DFT results

We ran DFT-HSE06 on Nb2AsS10 (P21212) and found that its mean hole mass within the layers in HSE06 is 2.00 mₑ.

We ran an optimally tuned hybrid (PBE-based) on SiTe (#36) and found that its tuned share of exact exchange at short range is 30.1 % and its spread of the Wannier function that it's tuned on is 3.22 Å².

We ran TASK on LaAgTe₂ (#14) and found that its theoretical excess of the least direct gap over the band gap in TASK is 0.00 eV.

We ran DFT-r2SCAN on the (111) face of Mg₆Ir (#63) and found that its work function is 3.74 eV.

When ordered Mg₀.₅Hg₀.₅Te (#160) is calculated with Boltzmann equation in r2SCAN, the share of the lattice thermal conductivity that is tunnelling between modes at 300 K by the Boltzmann equation in r2SCAN is 3.94 %, the ratio of the best direction's lattice thermal conductivity to the worst's at 300 K by the Boltzmann equation in r2SCAN is 1.53, the lattice thermal conductivity in its worst direction at 300 K by the Boltzmann equation in r2SCAN is 1.33 W/(m K), the mean width of the phonons, as a share of their frequency, at 300 K by the Boltzmann equation in r2SCAN is 5.44 % and the mean lattice thermal conductivity in r2SCAN at 300 K is 1.81 W/(m K).

When ordered ScHf₀.₅Ti₀.₅Sn (#115) is calculated with DFT-r2SCAN, the largest atomic moment is 0.97 μB, the magnetisation is 0.00 T, the size of the spin polarisation at Fermi level is 0.00 % and the lead of parallel spins over the best other order is -30 meV per magnetic atom.

We ran DFT-r2SCAN on the (013) face of NiPt₂ (#62) and found that its work function is 5.21 eV.

We ran DFT-r2SCAN on MgTi₅N₆ (#12) and found that its bulk modulus is 274 GPa.

We ran AMSET without the carriers' screening of phonons (r2SCAN's bands fitted to HSE06's, with spin-orbit coupling) on chalcopyrite-type ZnGeP₂ and found that its share of polar phonons in the pure crystal's scattering of electrons at 900 K is 89 %, its ratio of the best axis's peak power factor with electrons at 900 K by AMSET to the worst axis's at that doping is 1.2, its peak power factor with electrons at 900 K by AMSET along the best axis is 88.2 μW/(cm K²), its conductivity with 10¹⁹ electrons per cm³ at 900 K by AMSET is 104 S/cm and its mobility with 10¹⁹ electrons per cm³ at 900 K by AMSET is 65 cm²/(V s).

When In2V2O7 (I41md) is calculated with HSE06, on the structure from r2SCAN+U, of the electrons alone, at long wavelengths, the refractive index is 2.431 and the birefringence is 0.054.

We ran r2SCAN with the coupling to phonons on Y₄ZnS₂ (#63) and found that its Sommerfeld coefficient γ in r2SCAN, with any correction for spin-orbit coupling is 21.22 mJ/(mol K²).

We ran r2SCAN+rVV10 on AcVO₄ (#14) and found that its volume is 14.7 Å³/atom.

When SrSm₂O₄ (#227) is calculated with DFT-r2SCAN, the lattice thermal conductivity in its best direction at 300 K by the Boltzmann equation in r2SCAN is 11.65 W/(m K).

We ran optB86b-vdW on AgTe (C2/m) and found that its formation energy is 0.08 eV/atom.

When HfVP (P-62m) is calculated with DFT-r2SCAN, the shear modulus is 121 GPa and the Young's modulus is 297 GPa.

We ran DFT-r2SCAN on Y₃Te₂ (#166) and found that its shear modulus is 29 GPa and its Young's modulus is 75 GPa.

We ran DFT-r2SCAN on In₂Ga₃As₃S₃ (#157) (temperature: 300) and found that its lattice thermal conductivity along c at 300 K by the Boltzmann equation in r2SCAN is 9.68 W/(m K).

When Mg2GaPN4 (Pmn21) is calculated with DFT-HSE06, the theoretical least direct gap is 4.07 eV, the theoretical band gap with spin-orbit coupling is 4.07 eV, the density is 3.89 g/cm³ and the energy above competing phases is 32 meV/atom.

We ran DFT-r2SCAN on the (111) surface of GdIr (Cmcm) and found that its work function is 3.85 eV.

We ran DFT-r2SCAN on MoAlGe (#43) and found that its highest zone-centre line's slope with pressure is 3.29 cm⁻¹ per GPa, its highest zone-centre line's Grüneisen parameter is 1.47, its highest Raman-active line's slope with pressure is 3.29 cm⁻¹ per GPa, its least Grüneisen parameter of a zone-centre line above 50 cm⁻¹ is 0.90, its bulk modulus under hydrostatic pressure is 173 GPa and its highest vibration at Γ, without the longitudinal shift is 387 cm⁻¹.

When NaCa3RuO6 (R-3c) is calculated with DFT-r2SCAN, the shear modulus is 63 GPa and the Young's modulus is 159 GPa.

When Ni3Si4 (R-3m) is calculated with DFT-r2SCAN, the phonon-limited resistivity at 300 K along the best direction in r2SCAN is 8.71 μΩ cm, the ratio of the highest to the lowest resistivity by direction in r2SCAN is 2.82, the phonon-limited resistivity at 77 K by Ziman's formula in r2SCAN is 1.57 μΩ cm, the rise of the phonon-limited resistivity with temperature at 300 K in r2SCAN is 0.377 % per K, the Drude lifetime of the electrons at 300 K in r2SCAN is 9.9 fs and the plasma energy in r2SCAN is 6.68 eV.

When Ba₃Sc₄O₉ (#166) is calculated with derived from HSE06, and from the Bethe-Salpeter equation (on r2SCAN's bands, from G0W0's gap), with any spin-orbit correction, the photon energy of the first bright exciton, with its try's spin-orbit shift is 5.29 eV.

We ran r2SCAN, quasi-harmonic to first order on Mg6Ni16Ge7 (Fm-3m) and found that its mean linear thermal expansion at 300 K by r2SCAN is 12.7 10⁻⁶/K, its mean linear thermal expansion from 300 to 1000 K by r2SCAN is 13.6 10⁻⁶/K, its mean Grüneisen parameter at 300 K by r2SCAN is 1.84 and its thermal pressure coefficient at 300 K by r2SCAN is 5.54 MPa/K.